## ZrY₂N₃ (I4/mmm, no. 139), (001) facet
r2SCAN results
remark: on (001), with the saddle 0.14 eV below the gas
barrier to splitting gaseous NH3 in r2SCAN: 0.00 eV

## Y3IrO6 (R-3)
DD-r2SCANH with spin-orbit coupling results
calculated band gap: 4.54 eV

## Ba2LaRuO6 (C2/m)
HSE06 results
calculated band gap: 2.42 eV

## LaBaTe₄ (C2/m, no. 12)
r2SCAN+rVV10 results
net moment: 0.00 μB per atom

## Al₂Ag₂Te₃S (C2, no. 5)
a fit to the RPA's screening (on r2SCAN's bands) results
inverse range of the screening: 1.19 Å⁻¹

## Ta₂Sc₂C₃ (R-3m, no. 166), (0001) facet
r2SCAN results
surface energy: 1.18 J/m²

## Bi₃TlCs₄ (P2₁/c, no. 14)
r2SCAN+rVV10 results
net moment: 0.00 μB per atom

## MoGdB₄ (Pbam, no. 55)
r2SCAN results
shear modulus: 197 GPa
Young's modulus: 454 GPa

## Cd₂Hg₅ (C2/m, no. 12)
r2SCAN+rVV10 results
net moment: 0.00 μB per atom

## PSe (P21/c), (10-2) surface
r2SCAN+rVV10 results
surface energy: 0.15 J/m²

## Hf4Bi3Te (Pmmn)
r2SCAN results
density: 11.29 g/cm³
energy above competing phases: -15 meV/atom
cohesive energy: 4.73 eV/atom
states at Fermi level: 0.42 per eV per atom

## Zn₃Dy₅ (I4/mcm, no. 140)
r2SCAN results
volume: 25.1 Å³ per atom

## RhScSb (Pnma, no. 62), (101) facet, slab: large
RPBE results
adsorption energy of N by RPBE: -0.17 eV
adsorption energy of O by RPBE: -1.28 eV
adsorption energy of N less that of O by RPBE: 1.11 eV

## Zr₃CBi (Cmcm, no. 63)
r2SCAN+rVV10 results
bulk modulus: 130 GPa

## SmNiGa4 (Cmcm)
r2SCAN results
shear modulus: 53 GPa
Young's modulus: 134 GPa

## ScIr2O6 (P-31m)
r2SCAN results
elongation of the equilibrium shape: 1
flatness of the equilibrium shape: 1.7
mean surface energy of the equilibrium shape: 1.24 J/m²
formation energy of a 5 nm particle: -1.479 eV per atom
sphericity of the equilibrium shape: 0.91
share of the equilibrium shape on {0001}: 19.9 %

## ZrTe₄ (I4₁/a, no. 88), (211) facet
r2SCAN results
surface energy: 0.16 J/m²

## Ta₂Zn₃O₈ (C2/c, no. 15)
r2SCAN results
electronic permittivity by r2SCAN: 4.15

## Sr2GaTaO6 (I4/m)
r2SCAN results
density: 7.07 g/cm³
energy above competing phases: -35 meV/atom
cohesive energy: 6.19 eV/atom

## Ga₁₆Co₃Gd₄ (P4/mmm, no. 123)
r2SCAN results
density: 8.02 g/cm³
energy above competing phases: -12 meV/atom
cohesive energy: 3.79 eV/atom
states at Fermi level: 0.18 per eV per atom

## CdRu₃Ta₂ (P4/mmm, no. 123)
r2SCAN results
volume: 16.1 Å³ per atom

## Ru₂LaSi₂N (I4/mmm, no. 139), (105) facet
r2SCAN results
surface energy: 1.74 J/m²

## Cu₃Rh (I4/mmm, no. 139), (112) facet
PET-MAD results
adsorption energy of whole H2O by a learned potential, which relaxed the structures: -0.40 eV

## SnBrCl (Pnma, no. 62)
r2SCAN results
volume: 30.3 Å³ per atom

## CuTi₃O (Cmcm, no. 63), (131) facet
r2SCAN results
surface energy: 2.08 J/m²

## Cu₂HfP₂ (P-3m1, no. 164)
r2SCAN results
net moment: 0.00 μB per atom

## Ga₂MgGeN₄ (I-42m, no. 121), (110) facet
r2SCAN+rVV10 results
surface energy: 2.19 J/m²

## Cu₃RbS₂ (C2/m, no. 12)
r2SCAN+rVV10 results
volume: 18.2 Å³ per atom

## Mo₂MgO₇ (P2₁/c, no. 14), Ag in an interstitial position
r2SCAN, against HSE06's band edges results
defect's donor level, below the conduction-band bottom: 0.81 eV
defect's acceptor level, above the valence-band top: 4.89 eV
defect's deepest level, from the nearer band edge: 0.81 eV

## B2 AgLi, (100) facet, sites: 2
RPA, on RPBE's structures results
remark: relaxed again to a volume 10% larger than its try's
adsorption energy of CO in the RPA: -0.23 eV

## CdBeSe2 (I-42d)
r2SCAN+rVV10 results
volume: 21.9 Å³ per atom

## BaGeTeO₆ (P312, no. 149)
HSE06 results
calculated band gap: 5.14 eV